First-principles data

Formula; Case; Functional; Remark; Result
Si(GeH3)2(OH)–GeH3 + H2O (aqueous Si–Ge cleavage, SiGe cluster model); 3 further explicit waters, in pure water, an alternative to the lowest path found, direct path with no adduct; r2SCAN-D4/SMD//B3LYP-D4; "this method missed its lab check; ωB97M-V's barriers for Ge and SiGe are far above those from measured etch rates"; Gibbs free energy of activation ΔG‡ at 25 °C for the greatest climb from the reactants or any previously reached minimum 83.0 kJ/mol
reaction Mo(CH2CHCH2)Cp(CO)2* → Mo(CH2CHCH2)(CO)2* + (Cp)* on Mo(321); -; rev-vdW-DF2; this method puts whole depositions too far uphill; energy of reaction with all species adsorbed separately -1.44 eV
aqueous equilibrium [B(OH)4]⁻ + C6H6O2 ⇌ [B(C6H4O2)(OH)2]⁻ + 2 H2O; ligand, in any protonation state: catecholate; ωB97M-V/SMD//B3LYP-D4 with 12 explicit outer waters; not checked against measurements, and ωB97M-V/SMD's mean absolute error on binding constants is 1.8 log units; "log10(K_eq) at T = 25 °C 4.4; ΔG° of reaction at 25 °C -24.9 kJ/mol"
pristine Cu(111); inhibitor layer of acetylacetone (enol) (bound by Hacac → C5H7O2* + ½ H2), 1.48 nm² cell; optB88-vdW//r2SCAN+rVV10; r2SCAN+rVV10 missed its lab check on layers' densities and losses; saturation uptake per unit area, until sites run out or further molecules gain over 0.5 eV less than the first 3.4 molecules per nm²